According to LAK on r²SCAN geometries, an In atom (bonded to 6 O at 2.09 to 2.33 Å) in amorphous 4:2:3 indium-gallium-zinc oxide (quenched, defect-free, sample ID 3) (remark: such values missed their lab check, which had only other elements; a learned potential made the glass) has a quadrupole coupling C_Q of ¹¹⁵In of 211 MHz.